With r²SCAN, we obtain for La on Hf's site next to La on Zr's site in HfZrO4 [Pc] (an ordered alloy) (remark: the host may rearrange around La_Hf–La_Zr(+1); the host may rearrange around La_Hf(+1)) a complex binding energy ((La_{Hf}–La_{Zr})^{•} from La_{Hf}^{•} + La_{Zr}^{×}, > 0 is attractive) of 0.34 eV.

Calculations on the perrierite-type Sr4Ti5Si4O22(2 0 -1) surface [C2/m, #12] (top layer half a layer of O, then TiO2, from the bulk band edges) with r²SCAN yield an E_vac − E_VBM of 7.76 eV.

With r²SCAN, we obtain for the Y2Mg(0 1 0) surface [Cmcm, #63] (top layer Mg, then Y) a surface formation energy of 0.96 J/m².

With r²SCAN, we obtain for the Cs2RbCo(CN)6(0 0 1) surface [P21/c, #14] (top layer half a layer of Cs2N2, then C) a change in distance of the outermost Cs atoms from the slab midplane on relaxation of -0.45 Å and a change in distance of the outermost N atoms from the slab midplane on relaxation of 0.03 Å.

With r²SCAN, we obtain for a dilute solid solution of strontium in C54 TiSi2 (remark: it replaces Ti) an enthalpy of solution at saturation of 5.48 eV and a misfit volume ΔV of 23.7 Å³ per solute atom.

With r²SCAN, we obtain for the ZrRu6P4(10-10) surface [P-6m2, #187] (top layer Ru, then 2 P) a vacuum work function of 4.13 eV.

Calculations on an In-for-Si substitution in hexagonal WSi2 [P6222, #180] (at the allowed chemical potentials that minimize its formation energy) with r2SCAN with HSE06 band edges yield a formation energy at the VBM for charge state 0 of 1.85 eV and a formation energy at the VBM for charge state -1 of 1.86 eV.

With r2SCAN+U, we obtain for the CrVO4-type TiPO4(1 1 0) surface (top layer P, then O, from the bulk band edges) an electron affinity (EA) of 3.98 eV.